{"compound": "zircon-type ZrSiO4", "system": "Si monovacancy next to O-site F, lowest-energy configuration for each charge state", "method": "HSE06 hybrid DFT", "remark": "not checked against measurements", "P_min (q = -3, EF at VBM), lowest principal value of the elastic dipole tensor Pij (P > 0 for expansion) [eV]": 11.5, "median eigenvalue of Pij for q = -3 and EF = Ev (positive = lattice expansion) [eV]": 13.7, "P_max(q = -3, EF = E_VBM), largest eigenvalue of the elastic dipole tensor (positive = expansion) [eV]": 21.4}
{"compound": "wurtzite GaN", "space_group": "P63mc, No. 186", "system": "Ga monovacancy next to Ga-site Sc, lowest-energy configuration for each charge state", "method": "r2SCAN meta-GGA", "remark": "the spin is unsure; not checked against measurements", "lowest eigenvalue of the elastic dipole tensor in charge state 0 (positive for lattice expansion) [eV]": 5.7, "P2 (q = 0), elastic dipole tensor eigenvalue with P1 ≤ P2 ≤ P3 (positive for expansion) [eV]": 11.6, "highest principal component of the elastic dipole tensor, P_max (charge state 0, positive for expansion of the host) [eV]": 11.8}
{"compound": "θ-Al2O3", "system": "Al-site Hf next to Al-site Hf, lowest-energy configuration for each charge state", "method": "DD-r2SCAN", "remark": "the supercell may bias an open shell's anisotropy; not checked against measurements", "P_min (q = +1, EF at VBM), lowest principal value of the elastic dipole tensor Pij (P > 0 for expansion) [eV]": 27.8, "median eigenvalue of Pij for q = +1 and EF = Ev (positive = lattice expansion) [eV]": 29.7, "P_max(q = +1, EF = E_VBM), largest eigenvalue of the elastic dipole tensor (positive = expansion) [eV]": 35.3}
{"compound": "HfO2", "space_group": "Pca21, No. 29", "system": "O-site N next to O-site C, lowest-energy configuration for each charge state", "method": "DD-r2SCAN", "remark": "the supercell may bias an open shell's anisotropy; not checked against measurements", "lowest eigenvalue of the elastic dipole tensor in charge state 0 (positive for lattice expansion) [eV]": -12.4, "P2 (q = 0), elastic dipole tensor eigenvalue with P1 ≤ P2 ≤ P3 (positive for expansion) [eV]": 7.9, "highest principal component of the elastic dipole tensor, P_max (charge state 0, positive for expansion of the host) [eV]": 19.3}
{"compound": "HfZrO4", "space_group": "Pc, No. 7", "system": "Hf-site Ti next to Hf-site La, alloy with ordered site occupancies, energetically preferred defect structure taken separately for each charge", "method": "HSE06 hybrid DFT", "remark": "the pair may not be bound; the supercell may bias an open shell's anisotropy; not checked against measurements", "P_min (q = -2, EF at VBM), lowest principal value of the elastic dipole tensor Pij (P > 0 for expansion) [eV]": 12.8, "median eigenvalue of Pij for q = -2 and EF = Ev (positive = lattice expansion) [eV]": 19.5, "P_max(q = -2, EF = E_VBM), largest eigenvalue of the elastic dipole tensor (positive = expansion) [eV]": 26.7}
{"compound": "α-quartz GeO2", "space_group": "P3121", "system": "interstitial Pd, in the lowest form on its migration path", "method": "r2SCAN meta-GGA", "remark": "a rival form or path lies close; not checked against measurements", "P_min (q = +2, EF at VBM), lowest principal value of the elastic dipole tensor Pij (P > 0 for expansion) [eV]": -1.7, "median eigenvalue of Pij for q = +2 and EF = Ev (positive = lattice expansion) [eV]": 1.6, "P_max(q = +2, EF = E_VBM), largest eigenvalue of the elastic dipole tensor (positive = expansion) [eV]": 5.6}
{"compound": "4H-SiC", "space_group": "P63mc, No. 186", "system": "O interstitial defect next to Si-site Mg, lowest-energy configuration for each charge state", "method": "DD-r2SCAN", "remark": "not checked against measurements", "P_min (q = -2, EF at VBM), lowest principal value of the elastic dipole tensor Pij (P > 0 for expansion) [eV]": 15.4, "median eigenvalue of Pij for q = -2 and EF = Ev (positive = lattice expansion) [eV]": 24.4, "P_max(q = -2, EF = E_VBM), largest eigenvalue of the elastic dipole tensor (positive = expansion) [eV]": 36.8}
{"compound": "c-Si", "system": "H interstitial defect next to Au at a substitutional site, lowest-energy configuration for each charge state", "method": "DD-r2SCAN", "P_min (q = +1, EF at VBM), lowest principal value of the elastic dipole tensor Pij (P > 0 for expansion) [eV]": -3.8, "median eigenvalue of Pij for q = +1 and EF = Ev (positive = lattice expansion) [eV]": 4.1, "P_max(q = +1, EF = E_VBM), largest eigenvalue of the elastic dipole tensor (positive = expansion) [eV]": 11.7}
{"compound": "wurtzite AlN", "system": "interstitial N next to Al-site Y, lowest-energy configuration for each charge state", "method": "DD-r2SCAN", "remark": "not checked against measurements", "P_min (q = +1, EF at VBM), lowest principal value of the elastic dipole tensor Pij (P > 0 for expansion) [eV]": 26.3, "median eigenvalue of Pij for q = +1 and EF = Ev (positive = lattice expansion) [eV]": 29.1, "P_max(q = +1, EF = E_VBM), largest eigenvalue of the elastic dipole tensor (positive = expansion) [eV]": 39.6}
{"compound": "rock salt MgO", "system": "H interstitial defect next to Mg-site Ti, lowest-energy configuration for each charge state", "method": "DD-r2SCAN", "remark": "the supercell may bias an open shell's anisotropy; not checked against measurements", "lowest eigenvalue of the elastic dipole tensor in charge state 0 (positive for lattice expansion) [eV]": 7.4, "P2 (q = 0), elastic dipole tensor eigenvalue with P1 ≤ P2 ≤ P3 (positive for expansion) [eV]": 10.1, "highest principal component of the elastic dipole tensor, P_max (charge state 0, positive for expansion of the host) [eV]": 10.1}
{"compound": "diamond-cubic Ge", "system": "Rh at a substitutional site, lowest-energy configuration for each charge state", "method": "r2SCAN meta-GGA", "lowest eigenvalue of the elastic dipole tensor in charge state 0 (positive for lattice expansion) [eV]": -4.7, "P2 (q = 0), elastic dipole tensor eigenvalue with P1 ≤ P2 ≤ P3 (positive for expansion) [eV]": -3.6, "highest principal component of the elastic dipole tensor, P_max (charge state 0, positive for expansion of the host) [eV]": 3.5}
{"compound": "m-ZrO2", "system": "O-site Cl next to Zr-site Al, lowest-energy configuration for each charge state", "method": "HSEsol", "remark": "not checked against measurements", "lowest eigenvalue of the elastic dipole tensor in charge state 0 (positive for lattice expansion) [eV]": -5.9, "P2 (q = 0), elastic dipole tensor eigenvalue with P1 ≤ P2 ≤ P3 (positive for expansion) [eV]": 6.2, "highest principal component of the elastic dipole tensor, P_max (charge state 0, positive for expansion of the host) [eV]": 13.7}
{"compound": "Si2N2O", "space_group": "Cmc21, No. 36", "system": "silicon–oxygen divacancy, lowest-energy configuration for each charge state", "method": "r2SCAN meta-GGA", "remark": "the spin is unsure; the supercell may bias an open shell's anisotropy; not checked against measurements", "lowest eigenvalue of the elastic dipole tensor in charge state 0 (positive for lattice expansion) [eV]": -1.2, "P2 (q = 0), elastic dipole tensor eigenvalue with P1 ≤ P2 ≤ P3 (positive for expansion) [eV]": 3.0, "highest principal component of the elastic dipole tensor, P_max (charge state 0, positive for expansion of the host) [eV]": 3.9}
{"compound": "zinc blende GaAs", "system": "H interstitial defect next to a Ga-on-As antisite, lowest-energy configuration for each charge state", "method": "r2SCAN meta-GGA", "P_min (q = -1, EF at VBM), lowest principal value of the elastic dipole tensor Pij (P > 0 for expansion) [eV]": 4.2, "median eigenvalue of Pij for q = -1 and EF = Ev (positive = lattice expansion) [eV]": 5.3, "P_max(q = -1, EF = E_VBM), largest eigenvalue of the elastic dipole tensor (positive = expansion) [eV]": 5.4}
{"compound": "CaF2", "space_group": "Fm-3m", "system": "interstitial Al, in the lowest form on its migration path", "method": "DFT (PBEsol)", "remark": "a rival form or path lies close; not checked against measurements", "P_min (q = +1, EF at VBM), lowest principal value of the elastic dipole tensor Pij (P > 0 for expansion) [eV]": 11.3, "median eigenvalue of Pij for q = +1 and EF = Ev (positive = lattice expansion) [eV]": 11.3, "P_max(q = +1, EF = E_VBM), largest eigenvalue of the elastic dipole tensor (positive = expansion) [eV]": 15.3}
{"compound": "rutile SnO2", "space_group": "P42/mnm", "system": "F on O's site next to In on Sn's site, in its lowest form at each charge", "method": "HSE06 hybrid DFT", "remark": "not checked against measurements", "lowest eigenvalue of the elastic dipole tensor in charge state 0 (positive for lattice expansion) [eV]": 2.5, "P2 (q = 0), elastic dipole tensor eigenvalue with P1 ≤ P2 ≤ P3 (positive for expansion) [eV]": 7.3, "highest principal component of the elastic dipole tensor, P_max (charge state 0, positive for expansion of the host) [eV]": 8.9}
{"compound": "β-Si3N4", "space_group": "P63/m", "system": "C on Si's site next to C on Si's site, in its lowest form at each charge", "method": "r2SCAN meta-GGA", "remark": "the supercell may bias an open shell's anisotropy; not checked against measurements", "P_min (q = +1, EF at VBM), lowest principal value of the elastic dipole tensor Pij (P > 0 for expansion) [eV]": -39.1, "median eigenvalue of Pij for q = +1 and EF = Ev (positive = lattice expansion) [eV]": -26.0, "P_max(q = +1, EF = E_VBM), largest eigenvalue of the elastic dipole tensor (positive = expansion) [eV]": -8.3}
{"compound": "zinc blende ZnSe", "space_group": "F-43m, No. 216", "system": "Se-site P, lowest-energy configuration for each charge state", "method": "HSE06 hybrid DFT", "remark": "not checked against measurements", "P_min (q = +1, EF at VBM), lowest principal value of the elastic dipole tensor Pij (P > 0 for expansion) [eV]": 2.2, "median eigenvalue of Pij for q = +1 and EF = Ev (positive = lattice expansion) [eV]": 6.9, "P_max(q = +1, EF = E_VBM), largest eigenvalue of the elastic dipole tensor (positive = expansion) [eV]": 10.3}
{"compound": "monoclinic Ga2O3", "system": "O-site Cl next to Ga-site Ca, lowest-energy configuration for each charge state", "method": "r2SCAN meta-GGA", "remark": "the supercell may bias an open shell's anisotropy; not checked against measurements", "P_min (q = +2, EF at VBM), lowest principal value of the elastic dipole tensor Pij (P > 0 for expansion) [eV]": 17.1, "median eigenvalue of Pij for q = +2 and EF = Ev (positive = lattice expansion) [eV]": 22.5, "P_max(q = +2, EF = E_VBM), largest eigenvalue of the elastic dipole tensor (positive = expansion) [eV]": 26.0}
{"compound": "HfSiO4", "space_group": "I41/amd, No. 141", "system": "Si-on-Hf antisite next to Si-site Al, lowest-energy configuration for each charge state", "method": "r2SCAN meta-GGA", "remark": "the pair may not be bound; not checked against measurements", "P_min (q = -3, EF at VBM), lowest principal value of the elastic dipole tensor Pij (P > 0 for expansion) [eV]": 20.1, "median eigenvalue of Pij for q = -3 and EF = Ev (positive = lattice expansion) [eV]": 24.1, "P_max(q = -3, EF = E_VBM), largest eigenvalue of the elastic dipole tensor (positive = expansion) [eV]": 34.2}
{"compound": "cubic diamond (C)", "system": "H interstitial defect next to S at a substitutional site, lowest-energy configuration for each charge state", "method": "HSE06 hybrid DFT", "P_min (q = +1, EF at VBM), lowest principal value of the elastic dipole tensor Pij (P > 0 for expansion) [eV]": 19.4, "median eigenvalue of Pij for q = +1 and EF = Ev (positive = lattice expansion) [eV]": 33.5, "P_max(q = +1, EF = E_VBM), largest eigenvalue of the elastic dipole tensor (positive = expansion) [eV]": 33.5}
{"compound": "α-quartz SiO2", "space_group": "P3221", "system": "Hf on Si's site next to S on O's site, in its lowest form at each charge", "method": "HSE06 hybrid DFT", "remark": "not checked against measurements", "lowest eigenvalue of the elastic dipole tensor in charge state 0 (positive for lattice expansion) [eV]": 2.8, "P2 (q = 0), elastic dipole tensor eigenvalue with P1 ≤ P2 ≤ P3 (positive for expansion) [eV]": 8.7, "highest principal component of the elastic dipole tensor, P_max (charge state 0, positive for expansion of the host) [eV]": 15.7}
{"compound": "cubic Sc2O3", "system": "Sc-site Zr next to Sc-site Zr, lowest-energy configuration for each charge state", "method": "DD-r2SCAN", "remark": "the supercell may bias an open shell's anisotropy; not checked against measurements", "P_min (q = -1, EF at VBM), lowest principal value of the elastic dipole tensor Pij (P > 0 for expansion) [eV]": 7.3, "median eigenvalue of Pij for q = -1 and EF = Ev (positive = lattice expansion) [eV]": 10.3, "P_max(q = -1, EF = E_VBM), largest eigenvalue of the elastic dipole tensor (positive = expansion) [eV]": 12.7}
{"compound": "bixbyite Y2O3", "system": "Y monovacancy next to Y-site Fe, at the energy minimum of the migration path", "method": "r2SCAN meta-GGA", "remark": "a rival form or path lies close; the supercell may bias an open shell's anisotropy; not checked against measurements", "P_min (q = -3, EF at VBM), lowest principal value of the elastic dipole tensor Pij (P > 0 for expansion) [eV]": -1.7, "median eigenvalue of Pij for q = -3 and EF = Ev (positive = lattice expansion) [eV]": 2.2, "P_max(q = -3, EF = E_VBM), largest eigenvalue of the elastic dipole tensor (positive = expansion) [eV]": 10.3}
{"compound": "bixbyite In2O3", "space_group": "Ia-3, No. 206", "system": "F interstitial defect next to In-site Mo, lowest-energy configuration for each charge state", "method": "DD-r2SCAN", "remark": "the supercell may bias an open shell's anisotropy; not checked against measurements", "P_min (q = +1, EF at VBM), lowest principal value of the elastic dipole tensor Pij (P > 0 for expansion) [eV]": -1.5, "median eigenvalue of Pij for q = +1 and EF = Ev (positive = lattice expansion) [eV]": 1.1, "P_max(q = +1, EF = E_VBM), largest eigenvalue of the elastic dipole tensor (positive = expansion) [eV]": 4.8}
{"compound": "wurtzite ZnO", "space_group": "P63mc, No. 186", "system": "Zn-site Li next to Zn-site Li, lowest-energy configuration for each charge state", "method": "r2SCAN meta-GGA", "remark": "the pair may not be bound; not checked against measurements", "P_min (q = -2, EF at VBM), lowest principal value of the elastic dipole tensor Pij (P > 0 for expansion) [eV]": -7.1, "median eigenvalue of Pij for q = -2 and EF = Ev (positive = lattice expansion) [eV]": -6.9, "P_max(q = -2, EF = E_VBM), largest eigenvalue of the elastic dipole tensor (positive = expansion) [eV]": -6.4}
{"compound": "cubic BAs", "system": "Ge interstitial defect, at the energy minimum of the migration path", "method": "DFT (PBEsol)", "remark": "not checked against measurements", "lowest eigenvalue of the elastic dipole tensor in charge state 0 (positive for lattice expansion) [eV]": 17.8, "P2 (q = 0), elastic dipole tensor eigenvalue with P1 ≤ P2 ≤ P3 (positive for expansion) [eV]": 22.3, "highest principal component of the elastic dipole tensor, P_max (charge state 0, positive for expansion of the host) [eV]": 38.6}